DFT results

Formula	Symmetry	Case	Theory	Result
Ba3ZrTi2O9	P4/mmm	+4.5% shear strain between [100] and [001]	DFT-PBEsol	mean distance to the nearest neighbour 2.144 Å; shortest distance from Ti to its first shell of neighbours 1.935 Å; longest distance from Ti to its first shell of neighbours 2.031 Å
SnSi3O8	Cmmm	+2.25% shear strain between [010] and [001]	DFT-r2SCAN	mean distance to the nearest neighbour 1.798 Å; shortest distance from O to its first shell of neighbours 1.761 Å; longest distance from O to its first shell of neighbours 2.174 Å
monoclinic ordered Ga0.2Al0.8Sb	Cm	+2.4% biaxial strain in the (100) plane, other dimensions held	DFT-PBE	mean distance to the nearest neighbour 2.722 Å; shortest distance from Sb to its first shell of neighbours 2.720 Å; longest distance from Sb to its first shell of neighbours 2.753 Å
monoclinic ordered Sn0.25Ge0.25Si0.5O2	C2	+3% biaxial strain in the (001) plane, other dimensions held	DFT-PBE	mean distance to the nearest neighbour 1.674 Å; shortest distance from O to its first shell of neighbours 1.635 Å; longest distance from O to its first shell of neighbours 1.758 Å